Simulation summary

- 3R beta-CuCNS in R3m, Ti substituting for Cu, 1 in 16: r²SCAN+D3(BJ)-ATM substitution energy 0.38 eV